- InGa3Al2As6 (space group C2), (100) surface, 12.1 Å film: HISS+SOC IP 5.73 eV
- tin sesquioxide (space group C2/m, No. 12), nanosheet, number of layers: 2: r²SCAN+D3(BJ)-ATM IP 5.46 eV
- In₂AlAs₃(110) (space group Cmc2₁, No. 36), film thickness 8.2 Å: optB88-vdW IP 5.43 eV
- K2NaNbSe4 (space group I-42m), (100) surface, 12.0 Å film: HISS IP 6.45 eV
- Li₂HgSiSe₄(100) (space group I4̄2m, No. 121), film thickness 14.3 Å: HSE06 hybrid DFT IP 5.56 eV
- Pb₃Sn₂S₄Se(100) (space group I4mm, No. 107), film thickness 4.2 Å: r2SCAN meta-GGA IP 4.92 eV
- BeTlCl₃(110) (space group C2/m, No. 12), film thickness 20.4 Å: r2SCAN meta-GGA IP 7.23 eV
- Ga3AlP3As (space group Pmm2), (010) surface, 9.7 Å film: r2SCAN meta-GGA IP 5.52 eV
- zinc selenide(112̄0) (space group R3m, No. 160), film thickness 6.0 Å: DFT (PBEsol) IP 5.84 eV; vs measured: ZnSe (phase not stated): ionisation energy = 6.82 eV (photothreshold)
- Pb₅Se₂Te₃(100) (space group I4/mmm, No. 139), film thickness 4.5 Å: mBEEF IP 5.01 eV
- cadmium bromide (space group R3̄m, No. 166), nanosheet, 1 ML: MVS IP 7.99 eV
- NiAs-type magnesium telluride(112̄0) (space group P6₃/mmc, No. 194), film thickness 10.5 Å: revTPSS IP 5.43 eV
- K2ThAu2Te4 (space group C2/m), (010) surface, 9.1 Å film: DFT (PBEsol) IP 3.91 eV
- HfZrS4 (space group C2/c), sheet, 1 layer: HSE06+D3 IP 7.04 eV
- HgZn₄STe₄(112̄0) (space group R3m, No. 160), film thickness 8.5 Å: r2SCAN meta-GGA IP 5.49 eV
- SrAg₂Te₂(112̄0) (space group P3̄m1, No. 164), film thickness 13.9 Å: HSE06 hybrid DFT IP 4.82 eV
- In₃AlN₃P(112̄0) (space group P3m1, No. 156), film thickness 7.1 Å: DFT (PBEsol) IP 5.03 eV
- Y₅CN₄(112̄0) (space group R3̄m, No. 166), film thickness 3.4 Å: HISS (remark: doubtful: the k-points may have missed a band edge, or a crossing of bands) IP 2.78 eV
- RaAgSF (space group P4/nmm), (100) surface, 6.4 Å film: HSE06 hybrid DFT IP 4.29 eV
- Cs₂LaAgI₆, (101̄0) thin film, about 7 Å thick, with bromine in place of the outermost iodine: PBEsol+D3(BJ) IP 5.14 eV
- nickel disulfide, platinum substituting for nickel (Pt_Ni) in a sheet, on 1 of 8 sublattice sites: r²SCAN+rVV10 IP 5.50 eV
- ScAgTe₂(001) (space group P4̄2₁m, No. 113), film thickness 13.7 Å: r2SCAN meta-GGA IP 5.29 eV
- BiSb₅SeTe₈ (space group Cm, No. 8), nanosheet, number of layers: 2: r²SCAN+rVV10 (remark: doubtful) IP 4.87 eV
- CaAg₂S₂(112̄0) (space group P3̄m1, No. 164), film thickness 10.3 Å: DFT (PBEsol) IP 4.73 eV
- potassium uranate(001) (space group I4/mmm, No. 139), film thickness 6.6 Å: DFT (PBEsol) IP 3.93 eV
- SrPbSe₂(112̄0) (space group R3̄m, No. 166), film thickness 4.4 Å: HSE06 hybrid DFT IP 5.12 eV
- copper gallium telluride(112̄0) (space group P3m1, No. 156), film thickness 8.5 Å: HSE06 hybrid DFT (remark: doubtful: this k-mesh is coarse for a metal) IP 5.16 eV
- CdHg₂Zn₂Te₅(100) (space group I4̄m2, No. 119), film thickness 8.9 Å: HSE06 hybrid DFT IP 5.48 eV
- Hf₂ZrS₂Se₄, nanosheet: rVV10 IP 5.86 eV
- Ba₄SbS₂(110) (space group Cmcm, No. 63), film thickness 8.9 Å: BEEF-vdW IP 2.40 eV
- Ag₂SiAs₂(110) (space group I4̄2d, No. 122), film thickness 7.2 Å: DFT (PBEsol) IP 4.95 eV
- thallium hexafluorogermanate(112̄0) (space group P3̄m1, No. 164), film thickness 11.6 Å: DFT (PBEsol) IP 7.74 eV